With r2SCAN+rVV10, we obtain for the reaction O-[C6H15Si]* + HfCl4 → O-HfCl3* + [C6H15Si]Cl at a full inhibitor layer of (tert-butyl)(dimethylamino)dimethylsilane (bound by SiMe2(tBu)(NMe2) + H* → SiC6H15* + C2H7N; 2.1 per nm²) on amorphous SiO2 with 4.1 OH per nm² (1.45 nm² cell) (remark: one patch of a glass that a learned potential made; the slab has a lower form) a Si–Cl distance of the forming or breaking bond in the activated complex of 3.09 Å, a Hf–O distance of the forming or breaking bond in the activated complex of 2.19 Å, a Si–O distance of the forming or breaking bond in the activated complex of 2.28 Å and a Hf–Cl distance of the forming or breaking bond in the activated complex of 2.36 Å.